DFT results

According to harmonic transition-state theory on optB88-vdW//rev-vdW-DF2, the Langmuir-Hinshelwood step hfac* + H₂O* → Hhfac* + OH* on Rh(111) (Hhfac: hexafluoroacetylacetone (enol), hfac: hexafluoroacetylacetonate) (remark: the same calculation in rev-vdW-DF2 missed its lab check on barriers; the saddle is mainly another motion than the bond's breaking) has a log10 of the forward rate constant in s⁻¹ (200 °C, per site at unit coverages) of 9.4, a log10 of the forward rate constant in s⁻¹ (300 °C, per site at unit coverages) of 9.6, a log10 of the forward rate constant in s⁻¹ (400 °C, per site at unit coverages) of 9.8 and a log10 of the backward rate constant in s⁻¹ (300 °C, per site at unit coverages) of 11.8.

According to harmonic transition-state theory on RPBE//rev-vdW-DF2, BBB(ads) → B2(ads) + B(ads) on Si-terminated C54-phase TiSi₂(111) (remark: the surface itself rearranges; only an estimate, as no saddle converged) has a log10 of the forward rate constant in s⁻¹ (200 °C) of 7.0, a log10 of the forward rate constant in s⁻¹ (300 °C) of 8.0, a log10 of the forward rate constant in s⁻¹ (400 °C) of 8.8 and a log10 of the backward rate constant in s⁻¹ (300 °C, per site at unit coverages) of 6.0.

At the harmonic transition-state theory on RPBE//rev-vdW-DF2 level, the step in which adsorbed CH₃CHC(O)CHC and adsorbed O react to give adsorbed CH₂CHC(O)CHC and adsorbed OH on Ru(0001) shows a log10 of the forward rate constant in s⁻¹ (200 °C, per site at unit coverages) of 0.5, a log10 of the forward rate constant in s⁻¹ (300 °C, per site at unit coverages) of 2.7, a log10 of the forward rate constant in s⁻¹ (400 °C, per site at unit coverages) of 4.3 and a log10 of the backward rate constant in s⁻¹ (300 °C, per site at unit coverages) of 5.9.

According to harmonic transition-state theory on optB88-vdW//rev-vdW-DF2, SiH₃Cl* → SiH₂Cl* + H* on Co/Si-terminated CoSi₂(110) (remark: the same calculation in rev-vdW-DF2 missed its lab check on barriers; it probably has a faster way to split; the saddle is mainly another motion than the bond's breaking) has a log10 of the forward rate constant in s⁻¹ (200 °C) of 11.7, a log10 of the forward rate constant in s⁻¹ (300 °C) of 11.7, a log10 of the forward rate constant in s⁻¹ (400 °C) of 11.8, a log10 of the backward rate constant in s⁻¹ (300 °C, per site at unit coverages) of 6.0 and a log10 of the reaction probability per collision from the gas (300 °C) of -0.2.

At the harmonic transition-state theory on RPBE//rev-vdW-DF2 level, SiClN(C(CH₃)(NCH₃))(CH₃)_ad → Me-amd_ad + SiCl_ad at the Si-terminated (011) surface of MnP-structured RhSi (b < a < c) (Me-amd: N,N'-dimethylacetamidinate) shows a log10 of the forward rate constant in s⁻¹ (200 °C) of 5.7, a log10 of the forward rate constant in s⁻¹ (300 °C) of 7.0 and a log10 of the forward rate constant in s⁻¹ (400 °C) of 7.9.

According to harmonic transition-state theory on r2SCAN+rVV10//rev-vdW-DF2, the dissociation of adsorbed NO into adsorbed N and O on the Al-terminated γ-TiAl(110) surface (remark: the same calculation in rev-vdW-DF2 missed its lab check on barriers; no saddle was found on the path; the slab's lower magnetic state isn't used) has a log10 of the forward rate constant in s⁻¹ (200 °C) of 13.0, a log10 of the forward rate constant in s⁻¹ (300 °C) of 13.1, a log10 of the forward rate constant in s⁻¹ (400 °C) of 13.1 and a log10 of the backward rate constant in s⁻¹ (300 °C, per site at unit coverages) of -21.4.

According to harmonic transition-state theory on r2SCAN+rVV10//rev-vdW-DF2, the reaction MoCpN* → MoN* + (Cp)* on Mo(111) (remark: the same calculation in rev-vdW-DF2 missed its lab check on barriers; DFT didn't follow the whole path) has a log10 of the forward rate constant in s⁻¹ (200 °C) of 2.1, a log10 of the forward rate constant in s⁻¹ (300 °C) of 4.0, a log10 of the forward rate constant in s⁻¹ (400 °C) of 5.3 and a log10 of the backward rate constant in s⁻¹ (300 °C, per site at unit coverages) of 7.9.

At the harmonic transition-state theory on rev-vdW-DF2 level, O–Si bond scission of SiO* to O* + Si* over the Al termination of Al₃Ta(110) (remark: this method missed its lab check on barriers) shows a log10 of the forward rate constant in s⁻¹ (200 °C) of 11.9, a log10 of the forward rate constant in s⁻¹ (300 °C) of 12.0, a log10 of the forward rate constant in s⁻¹ (400 °C) of 12.1, a log10 of the backward rate constant in s⁻¹ (300 °C, per site at unit coverages) of 9.3 and a log10 of the reaction probability per collision from the gas (300 °C) of 0.0.

According to harmonic transition-state theory on r2SCAN+rVV10//rev-vdW-DF2, MoO₂(NH)Br₂* decomposition to MoO₂(NH)Br* + Br* over Mo/N-terminated β-Mo₂N(001) (remark: the same calculation in rev-vdW-DF2 missed its lab check on barriers) has a log10 of the forward rate constant in s⁻¹ (200 °C) of 12.6, a log10 of the forward rate constant in s⁻¹ (300 °C) of 12.7 and a log10 of the forward rate constant in s⁻¹ (400 °C) of 12.7.

At the harmonic transition-state theory on RPBE//rev-vdW-DF2 level, the reaction Nb(CH2)(CH3)* → Nb(CH3)* + CH2* on Si-terminated NbSi2(10-12) shows a log10 of the forward rate constant in s⁻¹ (200 °C) of 4.4, a log10 of the forward rate constant in s⁻¹ (300 °C) of 5.9, a log10 of the forward rate constant in s⁻¹ (400 °C) of 6.9 and a log10 of the backward rate constant in s⁻¹ (300 °C, per site at unit coverages) of 5.0.

At the harmonic transition-state theory on rev-vdW-DF2 level, BHCl₂* → BHCl* + Cl* on Co(0001) (remark: this method missed its lab check on barriers) shows a log10 of the forward rate constant in s⁻¹ (200 °C) of 11.7, a log10 of the forward rate constant in s⁻¹ (300 °C) of 11.9, a log10 of the forward rate constant in s⁻¹ (400 °C) of 12.1, a log10 of the backward rate constant in s⁻¹ (300 °C, per site at unit coverages) of 6.3 and a log10 of the reaction probability per collision from the gas (300 °C) of 0.0.

According to harmonic transition-state theory on rev-vdW-DF2, the reaction CH2NH2* → CH2* + NH2* on N/Ti-terminated TiN(100) (remark: this method missed its lab check on barriers) has a log10 of the forward rate constant in s⁻¹ (200 °C) of -1.2, a log10 of the forward rate constant in s⁻¹ (300 °C) of 1.5, a log10 of the forward rate constant in s⁻¹ (400 °C) of 3.4 and a log10 of the backward rate constant in s⁻¹ (300 °C, per site at unit coverages) of 6.2.